DFT results

tetragonal Hf2MoAg in P4/mmm, no. 123
functional: r2SCAN+SOC
formation energy: -0.10 eV/atom